DFT results

formula; space group; theory; result
orthorhombic AuCs3Ge4; No. 59; LAK; electron band mass 0.75 mₑ
Hf5ZrO2; C2; SevenNet-0 (machine-learned potential); E_f -1.29 eV/atom